Within PET-OMAD-S (machine-learned potential), ZrAuIn in P6₃mc is found to have a wavenumber of the lowest-lying optical phonon at the Brillouin zone centre (negative if imaginary) of 68.19 cm-1.